Crystal; System; Functional; Remark; Thermochemical threshold energy at 0 K [eV]
ZrF2 + F⁻ channel of DEA to gaseous ZrF3; -; r2SCAN-D4//ωB97X-D3(BJ); "not checked against measurements; a ground state's spin is unsure"; 3.62
the gas-phase dissociative electron attachment e⁻ + GaH2Br → GaH2⁻ + Br; -; ωB97M-V//ωB97X-D3(BJ); not checked against measurements; 2.71
the gas-phase dissociative ionization e⁻ + Zn(CH2tBu)Cl → Zn(CH2tBu)⁺ + Cl + 2 e⁻; -; B2GP-PLYP-D3(BJ)//ωB97X-D3(BJ); not checked against measurements; 11.28
dissociative electron ionisation of an isolated SiCl2(NH3) molecule giving neutral SiCl(NH3), Cl⁺ and 2 outgoing electrons; -; ωB97M-V//ωB97X-D3(BJ); not checked against measurements; 17.54
dipolar dissociation (DD) channel e⁻ + PS2 → S⁻ + [PS]⁺ + e⁻ (gas phase); -; r2SCAN-D4//ωB97X-D3(BJ); not checked against measurements; 9.50
gas-phase dissociative electron attachment e⁻ + Te(NHMe)2 → Te(NHMe)⁻ + NHMe; -; PBE0-D3(BJ)//ωB97X-D3(BJ); not checked against measurements; 0.45
gas-phase dissociative ionization e⁻ + GaCl2(dmae) → GaCl(dmae) + Cl⁺ + 2 e⁻; dmae: 2-dimethylaminoethoxo; r2SCAN-D4//ωB97X-D3(BJ); not checked against measurements; 17.50
gas-phase electron-impact dissociative ionization e + Ta(SiH3)Cl4 → Ta(SiH3)Cl3⁺ + Cl + 2e; -; ωB97M-V//ωB97X-D3(BJ); not checked against measurements; 10.99
gas-phase dissociative ionization e⁻ + HfMeCl3 → HfMeCl2⁺ + Cl + 2 e⁻; -; B2GP-PLYP-D3(BJ)//ωB97X-D3(BJ); not checked against measurements; 12.69
gas-phase dissociative ionization e⁻ + AlMe(CF3) → AlMe + CF3⁺ + 2 e⁻; -; PBE0-D3(BJ)//ωB97X-D3(BJ); not checked against measurements; 10.95
gas-phase electron-impact dissociative ionization e + AlH(NH2) → AlH⁺ + NH2 + 2e; -; CCSD(T)//ωB97X-D3(BJ); not checked against measurements; 11.34
gas-phase dissociative ionization e⁻ + InMe(NHtBu) → InMe⁺ + NHtBu + 2 e⁻; -; r2SCAN-D4//ωB97X-D3(BJ); not checked against measurements; 8.64
gas-phase dissociative electron attachment e⁻ + In(OMe)2 → In(OMe)⁻ + OCH3; -; B2GP-PLYP-D3(BJ)//ωB97X-D3(BJ); not checked against measurements; 1.00
gas-phase dissociative ionization e⁻ + Sb(OMe)2 → Sb(OMe) + OCH3⁺ (rearranged) + 2 e⁻; -; r2SCAN-D4//ωB97X-D3(BJ); not checked against measurements; 10.13
gas-phase dissociative ionization e⁻ + SnH3(iPr) → SnH2(iPr)⁺ + H + 2 e⁻; -; CCSD(T)//ωB97X-D3(BJ); not checked against measurements; 10.17
gas-phase dissociative ionization e⁻ + PhEt → Ph⁺ + C2H5 + 2 e⁻; parent molecule: ethylbenzene; CCSD(T)//ωB97X-D3(BJ); -; 12.59
the gas-phase ion-pair formation e⁻ + W(C6H6) → W⁻ + C6H6⁺ + e⁻; -; CCSD(T)//ωB97X-D3(BJ); "not checked against measurements; some of this molecule's thresholds have a large triples correction; a ground state's spin is unsure"; 10.28
dissociative electron attachment to gas-phase SnClBr2 yielding SnBr2⁻ + Cl; -; PBE0-D3(BJ)//ωB97X-D3(BJ); not checked against measurements; 0.28
the gas-phase dissociative ionization e⁻ + GeCl3I → GeCl3 + I⁺ + 2 e⁻; -; r2SCAN-D4//ωB97X-D3(BJ); not checked against measurements; 12.81
gas-phase dissociative electron attachment e⁻ + WCl5(NHMe2) → WCl5⁻ + HNMe2; -; B2GP-PLYP-D3(BJ)//ωB97X-D3(BJ); not checked against measurements; -1.82
dissociative electron ionisation of an isolated RhO(OH) molecule giving neutral Rh(OH), O⁺ and 2 outgoing electrons; -; PBE0-D3(BJ)//ωB97X-D3(BJ); not checked against measurements; 17.92
gas-phase ion-pair formation e⁻ + Mo(NtBu)(NH2) → Mo(NH2)⁻ + NtBu⁺ (rearranged) + e⁻; -; PBE0-D3(BJ)//ωB97X-D3(BJ); not checked against measurements; 10.04
gas-phase dissociative electron attachment e⁻ + Zn(OH)(iPr-amd) → Zn(iPr-amd)⁻ + OH; iPr-amd: N,N'-diisopropylacetamidinato; r2SCAN-D4//ωB97X-D3(BJ); not checked against measurements; 3.22
dissociative electron attachment to gas-phase Nb(O)H2 yielding NbH2⁻ + O; -; ωB97M-V//ωB97X-D3(BJ); not checked against measurements; 6.71
dissociative electron ionisation of an isolated CFCl molecule giving neutral CF, Cl⁺ and 2 outgoing electrons; -; r2SCAN-D4//ωB97X-D3(BJ); -; 16.52
the gas-phase dissociative electron attachment e⁻ + GeH(SiH3) → Ge(SiH3)⁻ + H; -; B2GP-PLYP-D3(BJ)//ωB97X-D3(BJ); not checked against measurements; 1.24
gas-phase ion-pair formation e⁻ + RuMeF3 → RuF3⁻ + CH3⁺ + e⁻; -; ωB97M-V//ωB97X-D3(BJ); "not checked against measurements; a ground state's spin is unsure"; 8.77
gas-phase electron-impact dissociative ionization e + GeCl2(NH3) → GeCl(NH3)⁺ + Cl + 2e; -; CCSD(T)//ωB97X-D3(BJ); not checked against measurements; 10.42
gas-phase dissociative ionization e⁻ + AlH2(OtBu) → AlH(OtBu) + H⁺ + 2 e⁻; -; r2SCAN-D4//ωB97X-D3(BJ); not checked against measurements; 16.99
the gas-phase dissociative electron attachment e⁻ + tBuNHNH2 → CH3C(CH2)(CH3)NHNH2⁻ + H; parent molecule: tert-butylhydrazine; ωB97M-V//ωB97X-D3(BJ); not checked against measurements; 3.70
gas-phase dissociative electron attachment e⁻ + Rh(MeCp)2 → Rh(MeCp) + MeCp⁻; -; r2SCAN-D4//ωB97X-D3(BJ); not checked against measurements; 2.35
electron-impact ion-pair formation of Cl⁺ and F⁻ from gas-phase ClF; -; CCSD(T)//ωB97X-D3(BJ); not checked against measurements; 12.09